Simulation summary

Task: estimate the MS2 result for titanium(IV) oxide in P4₂/nmc.
Answer: theoretical Eg 2.91 eV
Measurements on TiO2 (anatase, I41/amd) find a band gap of 3.2 eV (bulk value).

Task: estimate the GW (G0W0 from PBE) result for W2Mo2S5Se3 in Pm (+2.4% uniaxial strain along [100]).
Answer: theoretical Eg 1.16 eV